Computed values

We ran r2SCAN+U+rVV10 shifted to the HSE06 gap on YCrBr6 in C2 and found that its onset of direct absorption at 1 per μm is 3.29 eV, its computed onset above band gap is 0.27 eV, its onset of direct absorption at 10 per μm is 3.43 eV, its direct absorption at 589 nm is 0.00 per μm and its efficiency of an ideal solar cell 0.5 μm thick by direct absorption is 2.2 %.
We ran r²SCAN on Li2WO4-IV and found that its hole mass (at 3° from the normal to the ab plane) is 2.6 m_e, its hole mass (at 3° from a) is 4.3 m_e and its hole mass (along b) is 4.7 m_e.
When tetragonal Bi1 Sn8 in I4/mmm, no. 139 is calculated with r²SCAN, the volume is 27.7 Å³ per atom.
When orthorhombic Ge1 Ni5 Sc6 in Immm, no. 71 is calculated with r²SCAN, the unscreened plasma energy of free electrons is 4.60 eV, the least unscreened plasma energy over polarisations is 4.28 eV, the lowest plasmon is 13.85 eV, the sunlight absorbed by an opaque piece is 44 %, the daylight through a 10 nm film is 43 % and the width of hyperbolic range is 0.00 eV.